Calculations on an NbOI2-type monolayer of NbOCl2 at the transition state of uniform polarization reversal (doped by two symmetric gates, carriers at 300 K, atoms held fixed) with DFT (PBEsol) (remark: not checked against measurements) yield an electronic free energy relative to its polar form with 10×10¹³ holes per cm² of 25.24 meV per 8-atom cell, an electronic free energy relative to its polar form with 3×10¹³ holes per cm² of 21.43 meV per 8-atom cell, an electronic free energy relative to its polar form with 1×10¹³ holes per cm² of 20.22 meV per 8-atom cell, an electronic free energy relative to its polar form with no carriers of 19.6 meV per 8-atom cell, an electronic free energy relative to its polar form with 1×10¹³ electrons per cm² of 16.39 meV per 8-atom cell and an electronic free energy relative to its polar form with 3×10¹³ electrons per cm² of 10.03 meV per 8-atom cell.